Computed values

## gas-phase abstraction Pt(MeCp)(CH3)3 + H → Pt(cyclo[C(CH2)CHCHCHCH])(CH3)3 + H2
PW6B95-D3(BJ)//ωB97X-D3(BJ) results
remark: the same calculation in ωB97M-V missed its lab check on activation energies
enthalpy barrier at 298 K with respect to the free reactants on the doublet potential energy surface: 16.2 kJ mol⁻¹

## gas-phase reaction SiCl3(CH2CH2CH3) + Si(NH2)3 → SiCl2(CH2CH2CH3) + SiCl(NH2)3, second reactant: a molecular model of a K centre, which is a threefold Si with an unpaired electron; surface modeled: silicon nitride
PW6B95-D3(BJ)//ωB97X-D3(BJ) results
remark: not checked against measurements
enthalpy barrier at 298 K with respect to the free reactants on the doublet potential energy surface: 22.4 kJ mol⁻¹

## the gas-phase reaction Zr(NHiPr)(NMe2)3 → Zr(NH2)(NMe2)3 + propene
ωB97M(2)//PBE0-D3(BJ) results
remark: not checked against measurements
enthalpy of activation, ΔH‡, at T = 298 K for one step: 281.9 kJ mol⁻¹

## gas-phase reaction SiF3N(CH3)2 → CH3NCH2 + SiHF3
ωB97M(2)//PBE0-D3(BJ) results
remark: the same calculation in ωB97M-V missed its lab check on main-group barriers
ΔH‡ at 298 K for one step: 332.1 kJ mol⁻¹

## the gas-phase reaction TaH5 + H2O → TaH4(OH) + H2
r2SCAN-D4//PBE0-D3(BJ) results
remark: not checked against measurements; the reactants first form a complex; the barrier from the reactants' complex may be much higher
one-step activation enthalpy at 298 K relative to the separated reactants: -62.5 kJ mol⁻¹

## the gas-phase reaction TaMe5 + H2S → TaMe4(SH) + CH4
r2SCAN-D4//PBE0-D3(BJ) results
remark: not checked against measurements; the barrier from the reactants' complex may be much higher
one-step activation enthalpy at 298 K relative to the separated reactants: 15.2 kJ mol⁻¹

## gas-phase oxidative-addition pathway from Co(CO)3 + Si2H6 to Co(SiH3)2(CO)3
r2SCAN-D4//ωB97X-D3(BJ) results
remark: the same calculation in ωB97M-V missed its lab check on activation energies
enthalpy barrier at 298 K with respect to the free reactants on the doublet potential energy surface: -46.7 kJ mol⁻¹

## gas-phase reaction Ru(EtCp)2 + NH3 → Ru(EtCp)(NH2) + EtCpH
CCSD(T)//PBE0-D3(BJ) results
remark: not checked against measurements; the saddle lies below the separated products; the barrier from the reactants' complex may be much higher
one-step activation enthalpy at 298 K relative to the separated reactants: 230.2 kJ mol⁻¹

## gas-phase reaction CH3C(O)OH + Si(NH2)4 → NH3 + Si(NH2)3(OC(O)(CH3)), second reactant: a molecular model of an amino group; surface modeled: silicon nitride
PW6B95-D3(BJ)//ωB97X-D3(BJ) results
remark: not checked against measurements
Δ‡H at 298 K (singlet PES, referenced to separated reactants): -16.3 kJ mol⁻¹

## gas-phase reaction Pd(Me-amd)2 + H2O → Pd(OH)(Me-amd) + HMe-amd, Me-amd: N,N'-dimethylacetamidinato
r2SCAN-D4//PBE0-D3(BJ) results
remark: not checked against measurements; the saddle lies below the separated products; the barrier from the reactants' complex may be much higher
one-step activation enthalpy at 298 K relative to the separated reactants: 28.8 kJ mol⁻¹

## gas-phase reaction SnMe3(NEtMe) → SnHMe3 + MeN=CHMe
r2SCAN-D4//PBE0-D3(BJ) results
remark: not checked against measurements
enthalpy of activation, ΔH‡, at T = 298 K for one step: 220.1 kJ mol⁻¹

## gas-phase oxidative addition Ru(cymene) + NH3 → RuH(cymene)(NH2), cymene: p-cymene
PW6B95-D3(BJ)//ωB97X-D3(BJ) (ωB97X-V for some structures) results
remark: the same calculation in ωB97M-V missed its lab check on activation energies
transition-state enthalpy relative to the separated reactants at 298 K for the triplet pathway: 10.9 kJ mol⁻¹